Computed values

Task: estimate the PBE result for Ga2PSb in R3m, No. 160 (remark: doubtful).
Answer: density of states within about 0.2 eV of the Fermi level 0.045 states/eV per atom